DFT results

We ran transition-state theory on optB88-vdW//r2SCAN+rVV10 on the reaction N-H* + HfCp(NMe2)3 → N-Hf(C5H5)(NMe2)2* + HNMe2 (HfCp(NMe2)3 = (cyclopentadienyl)tris(dimethylamido)hafnium) at a full inhibitor layer of butyltrihydroxysilane (bound by Si(nBu)(OH)3 + NH2* → SiC4H11O3* + NH3; 3.4 per nm²), less one molecule per cell, on a-Si3N4 slab terminated by NH2 (4.3 nm⁻²) and NH (4.3 nm⁻²) (A = 1.16 nm², P = 10 Pa) (remark: not checked against measurements; an unconfirmed saddle; its edge-sharing tetrahedra may be unusually reactive; one patch of a glass that a learned potential made; the reference layer relaxed to a lower form; the slab has a lower form; with estimated vibrations) and found that its log10(r_net / s⁻¹) per site at 150 °C, competing reactions neglected is -19.8, its log10(r_net / s⁻¹) per site at 250 °C, competing reactions neglected is -15.1 and its log10(r_net / s⁻¹) per site at 350 °C, competing reactions neglected is -13.3. When an O atom (bonded to 2 Zr at 2.11 to 2.25 Å and 2 Hf at 2.21 to 2.34 Å; 4.3 Å into the orthorhombic Hf0.5Zr0.5O2 from the electrode's outer plane that the polarization points away from) in a stack of orthorhombic Hf0.5Zr0.5O2 between W(001) electrodes is calculated with r2SCAN ΔSCF (remark: atoms' shifts narrowly missed their lab check; one small model of the interface; the shift's zero is unsure by a few tenths of an eV), the O 1s core-electron binding-energy shift ΔE_b against the average of the orthorhombic Hf0.5Zr0.5O2 region 3–5.5 Å from the metal is 0.03 eV.